Calculated properties

Within r2SCAN, a Zn atom (bonded to 4 O; 2.50 Å from the defect) at interstitial H (charge +1; as a hydroxyl; nearest metals Zn at 2.5 Å, Ga at 2.5 Å, Zn at 2.5 Å, Ga at 2.7 Å and Zn at 3.0 Å) in amorphous InGaZnO4 of low density (5.53 g/cm³) (remark: not checked against measurements; a learned potential made the glass; without the cell's charged background, about 0.2 eV higher per unit of positive charge; with the core hole its sign may differ) is found to have a ΔE_B(Zn 1s, initial state) with respect to the pristine-film Zn average of 0.88 eV and an initial-state ΔBE(Zn 1s) vs. the same atom without the defect of 0.58 eV.